GaCu₂PdSc₄ in R3̄m, neutral Ga on the Sc site (GaSc) (8-fold site), 32-atom cell | r2SCAN meta-GGA | near-Fermi-level density of states (DOS, window half-width ≈ 0.4 eV): 0.635 states/eV per atom
Cd₄NaAs₃ in R3̄m, Al replacing Cd (AlCd) (3-fold site), 1 in 16 | DFT (PBEsol) | near-Fermi-level density of states (DOS, window half-width ≈ 0.4 eV): 0.139 states/eV per atom
AlPd₄Ca₂Ge₃ in P4̄m2, neutral Pd-site vacancy (VPd) (site 3 of 3), 30-atom cell | rev-vdW-DF2 | near-Fermi-level density of states (DOS, window half-width ≈ 0.4 eV): 0.514 states/eV per atom
Zn₄Cu₃Ru in P4/mmm, Ag replacing Zn (AgZn), 1 in 16 | OFR2 | near-Fermi-level density of states (DOS, window half-width ≈ 0.4 eV): 0.358 states/eV per atom
Al₃MgSr in I4̄m2, neutral Mg self-interstitial (Mgᵢ), 45-atom cell | HSE06 hybrid DFT | near-Fermi-level density of states (DOS, window half-width ≈ 0.4 eV): 0.253 states/eV per atom
Pd₃B in Pnma | HSE06 hybrid DFT | near-Fermi-level density of states (DOS, window half-width ≈ 0.4 eV): 0.271 states/eV per atom
Pt₃RuLa₂As₄ in P4̄m2 | r2SCAN+SOC | near-Fermi-level density of states (DOS, window half-width ≈ 0.4 eV): 0.487 states/eV per atom
Zr4AuGe in P4/mcc | DFT (PBEsol) | near-Fermi-level density of states (DOS, window half-width ≈ 0.4 eV): 0.949 states/eV per atom
Ti₃MnC₂As₂ in P3m1, B replacing C (BC) (next to 3 Mn and 3 Ti), 1 in 8 | r2SCAN meta-GGA | near-Fermi-level density of states (DOS, window half-width ≈ 0.4 eV): 0.438 states/eV per atom | spin polarisation in the vicinity of the Fermi level: -12.99 % | total magnetic moment per cell: 7.758 Bohr magnetons | largest local magnetic moment (spin contribution): 2.532 Bohr magnetons
TiAl2 in Cmmm, V substituting for Al (site 1 of 3), 1 in 24 | DFT (PBEsol) | near-Fermi-level density of states (DOS, window half-width ≈ 0.4 eV): 0.569 states/eV per atom | spin polarisation in the vicinity of the Fermi level: -0.63 % | largest local magnetic moment (spin contribution): 0.140 Bohr magnetons
Ga₃AgBa₂ in Fmmm, K replacing Ba (KBa) (next to 2 Ag and 10 Ga), 1 in 8 | r2SCAN meta-GGA | near-Fermi-level density of states (DOS, window half-width ≈ 0.4 eV): 0.633 states/eV per atom
Nb4NiPdS8 in P-1 | optPBE-vdW | near-Fermi-level density of states (DOS, window half-width ≈ 0.4 eV): 0.613 states/eV per atom
Sn₄ZnRh₂ in R3̄m, Cu replacing Zn (CuZn), 1 in 4 | DFT (PBEsol) | near-Fermi-level density of states (DOS, window half-width ≈ 0.4 eV): 0.424 states/eV per atom
Ni₆Pd₃FeMn₂ in Amm2 | HSE06 hybrid DFT | near-Fermi-level density of states (DOS, window half-width ≈ 0.4 eV): 0.246 states/eV per atom | spin polarisation in the vicinity of the Fermi level: -7.11 % | largest local magnetic moment (spin contribution): 4.143 Bohr magnetons
TcNa₄O₅ in I4 | DFT (PBEsol) (remark: doubtful: the cells may be in different spin or electronic states, so their differences needn't come from the stated change) | near-Fermi-level density of states (DOS, window half-width ≈ 0.4 eV): 0.483 states/eV per atom
WNbTa₂S₈ in Pmm2, neutral W on the Ta site (WTa) (site 1 of 2), 24-atom cell | HSE06+D3(BJ) | near-Fermi-level density of states (DOS, window half-width ≈ 0.4 eV): 0.357 states/eV per atom
Ti2MoAu in P4/mmm | MGGAC | near-Fermi-level density of states (DOS, window half-width ≈ 0.4 eV): 0.809 states/eV per atom
ordered Ta₀.₅Nb₀.₅W in F4̄3m, Ti replacing Nb (TiNb), 1 in 8 | r2SCAN+SOC | near-Fermi-level density of states (DOS, window half-width ≈ 0.4 eV): 0.741 states/eV per atom
ordered Ta₀.₇₅Nb₀.₂₅Co₂ in P4̄m2, neutral Ta-site vacancy (VTa) (next to 12 Co, 2 Nb and 2 Ta), 24-atom cell | N12 | near-Fermi-level density of states (DOS, window half-width ≈ 0.4 eV): 1.574 states/eV per atom | spin polarisation in the vicinity of the Fermi level: -9.87 % | total magnetic moment per cell: 3.982 Bohr magnetons | largest local magnetic moment (spin contribution): 0.346 Bohr magnetons
NiCu6 in P-1 | rev-vdW-DF2 | near-Fermi-level density of states (DOS, window half-width ≈ 0.4 eV): 0.468 states/eV per atom
B2 AlY | DFT (PBEsol) | near-Fermi-level density of states (DOS, window half-width ≈ 0.4 eV): 0.426 states/eV per atom | Hill-averaged shear modulus GH: 39.12 GPa | E_VRH: 98.54 GPa | single-crystal elastic constant C11: 88.91 GPa | single-crystal elastic constant C12: 57.94 GPa | single-crystal elastic constant C44: 71.40 GPa
MgCr6P4 in P-6m2, neutral Cr-on-P antisite (6-fold site), 33-atom cell | DFT (PBEsol) | near-Fermi-level density of states (DOS, window half-width ≈ 0.4 eV): 1.016 states/eV per atom | spin polarisation in the vicinity of the Fermi level: -2.94 % | largest local magnetic moment (spin contribution): 0.617 Bohr magnetons
ZrNi6Si4 in P-6m2, Ge substituting for Si (6-fold site), 25% Ge | DFT (PBEsol) (remark: doubtful: the average over energy may be far from the value at the Fermi level itself, and can even change the other way) | near-Fermi-level density of states (DOS, window half-width ≈ 0.4 eV): 0.507 states/eV per atom
InPd₃Mg₄ in P4/mmm, Sn replacing Mg (SnMg), 1 in 16 | r2SCAN meta-GGA | near-Fermi-level density of states (DOS, window half-width ≈ 0.4 eV): 0.320 states/eV per atom